Calculated properties

At the rev-vdW-DF2 level, CH₃CNC(a) → CH₂CNC(a) + H(a) on the Ru(10-15) facet (remark: not checked against measurements) shows a reaction energy (each species adsorbed separately) of -0.08 eV.
According to RPBE//rev-vdW-DF2, the elementary step *Al(CH₃)₃Cl + *MoCl₄ → *Al(CH₃)₂Cl + *Mo(CH₃)Cl₄ on the Mo(321) surface (remark: this method puts whole depositions too far uphill) has a reaction energy (each species adsorbed separately) of -0.45 eV.